Computed values

crystal, symmetry, case, theory, result
AlNbO4, "P-4m2, tetragonal", -, DFT-PBE, volume 10.1 Å³ per atom
β-quartz SiO2, -, "+4.5% (0001) biaxial strain, out-of-plane dimension fixed", rigid-ion Morse (force field), "energy relative to the unstrained cell 47.40 meV/atom; mean in-plane stress, positive in tension 11.30 GPa"